Computed values

hybrid DFT (HSE06) run on cuprite (Cu2O), chlorine-on-oxygen substitution adjacent to a nitrogen-on-oxygen substitution (Cl_O–N_O), in its lowest form at each charge (remark: not checked against measurements) finished: Ω_rel for q = +1 with EF at the valence-band maximum = 15.6 Å3, relaxation volume ΔV_rel of the +1 charge state, Fermi energy at the conduction band edge = 19.4 Å3
DFT (r2SCAN) run on TiSi2 (Cmcm), P migration by the interstitial mechanism, at rest P takes a site of Si and pushes that atom out, at the highest saddle for diffusion within the (010) plane, P next to 4 Si and 1 Ti, host Si displaced off the lattice sites (remark: rough, from a coarse k-mesh) finished: relaxation volume = 26.7 Å3
DFT (r2SCAN) run on Ru2Al3 (I4/mmm, no. 139), helium interstitial (He_i), most stable site, He next to 2 Ru (remark: rough, from a coarse k-mesh) finished: relaxation volume = 9.3 Å3
DD-r²SCAN run on 4H-SiC, nitrogen-on-carbon substitution adjacent to a nitrogen interstitial (N_C–N_i), in its lowest form at each charge (remark: the pair may not be bound; not checked against measurements) finished: Ω_rel for q = +2 with EF at the valence-band maximum = 7.5 Å3, relaxation volume ΔV_rel of the +2 charge state, Fermi energy at the conduction band edge = 8.4 Å3, change in formation energy per unit tensile biaxial strain in the (001) plane for charge state +2 with the Fermi level at the valence band maximum = -266 meV/%, minimum ∂E_form/∂ε over orientations, uniaxial tension along [100] with lateral relaxation, charge state +2, Fermi level at Ev = -147 meV/%, upper limit over orientations of the formation energy vs. tensile strain slope, uniaxial stress along [100], charge +2, Fermi energy at the valence band edge = -24 meV/%